{"formula": "BiTaO5", "sg": "Cc", "xc": "DFT (r2SCAN)", "shear modulus [GPa]": 66, "Young's modulus [GPa]": 166}
{"formula": "NaSr2Ta5O10", "sg": "P2_1/m", "xc": "DFT (r2SCAN)", "shear modulus [GPa]": 81, "Young's modulus [GPa]": 210}
{"formula": "BiRe2O6", "sg": "C2/c", "xc": "DFT (r2SCAN)", "shear modulus [GPa]": 95, "Young's modulus [GPa]": 239}
{"formula": "PbAu7TcSb7F48", "sg": "P-1", "xc": "r2SCAN+rVV10", "shear modulus [GPa]": 10, "Young's modulus [GPa]": 26}